Calculated properties

Formula & Symmetry & Method & Result \\
\hline
tetragonal Sr2CuRuO6 & I4/m, No. 87 & r2SCAN+U & interband ε2 (0.5 eV) 3.4; interband ε2 (0.75 eV) 1.5; interband ε2 (1 eV) 0.97; interband ε2 (1.25 eV) 3.2; interband ε2 (1.5 eV) 5.1; interband ε2 (2 eV) 5.8 \\
Sc12In3Al & P4/mmm & r2SCAN meta-GGA & plasma frequency 2.52 eV; rms Fermi velocity 3.02 ×10⁵ m/s; resistivity times mean free path 25.4 ×10⁻¹⁶ Ω m²; lowest plasma frequency 2.36 eV; highest plasma frequency 2.60 eV; resistivity times mean free path along best axis 23.8 ×10⁻¹⁶ Ω m² \\
monoclinic In2Sn2S3 & C2/c, No. 15 & r2SCAN+rVV10 & states at the Fermi level 0.029 per eV per atom \\
monoclinic Mg2ScNpN4 & P2/m, No. 10 & r2SCAN meta-GGA & magnetisation 0.24 T \\
trigonal Nb3V4Sn2 & P-3m1, No. 164 & r2SCAN meta-GGA & field gradient Vzz (Sn) -0.61 ×10²¹ V/m²; field gradient's asymmetry (Sn) 0.00 \\
monoclinic Tl2In2SnCl6 & C2/m, No. 12 & r2SCAN+rVV10 & mean Bader charge (Tl) 0.74 e; mean Bader charge (In) 0.77 e; mean Bader charge (Sn) 1.33 e; mean Bader charge (Cl) -0.72 e \\
Ti3Cu2Ga4 & C2/m & r2SCAN meta-GGA & field gradient Vzz (Cu) 0.60 ×10²¹ V/m²; field gradient's asymmetry (Cu) 0.20; quadrupole coupling size (Cu) 3.22 MHz; highest NQR line (Cu) 1.62 MHz \\
orthorhombic La2Pt2In & Cmmm, No. 65 & r2SCAN meta-GGA & volume 25.6 Å³ per atom \\
rhombohedral BiNiSc2O6 & R3, No. 146 & HSE06 hybrid DFT & computed band gap 1.07 eV \\
monoclinic potassium hexafluorocuprate(III) (K3CuF6) & P21/c, No. 14 & r2SCAN meta-GGA & electron density of states mass 34 m_e; effective density of conduction states at 300 K 4.9e+21 per cm³; distance to the next conduction band of its spin 0.00 eV; hole density of states mass 39 m_e; effective density of valence states at 300 K 6.2e+21 per cm³; distance to the next valence band of its spin 0.00 eV \\
cubic NbCrRuZn & F-43m, No. 216 & r2SCAN meta-GGA & absorption of a small sphere in water (400 to 700 nm) 7.1 μm²/μm³; absorption of a small sphere in water (700 to 1350 nm) 2.1 μm²/μm³ \\
tetragonal SrAsSe2F & P4/nmm, No. 129 & r2SCAN+rVV10 & formation energy -1.77 eV per atom \\